First-principles data

crystal	symmetry	case	theory	calculated energy gap [eV]	measured
β-Si3N4	P63/m, #176	started as P63	HSE06 hybrid DFT	5.71	Si3N4 (amorphous): band gap = 5.0 eV (stoichiometric)
Ge2SSe3	-	sheet	r2SCAN meta-GGA	0.00	-
In4TeSeS2	-	freestanding sheet	HSE06@PBE	2.10	-
LiC	Immm	-	HSEsol	4.68	-